MgPd6BSb (F-43m)
functional: r2SCAN
mean atomic volume: 15.0 A^3/atom

Ca6Hg2Zn6F25 (P-1)
functional: r2SCAN
mean atomic volume: 15.2 A^3/atom

ThRhBi (P63mc)
functional: r²SCAN+rVV10
mean atomic volume: 24.8 A^3/atom

KYNi3As3O (P4/nmm)
functional: r2SCAN
mean atomic volume: 18.0 A^3/atom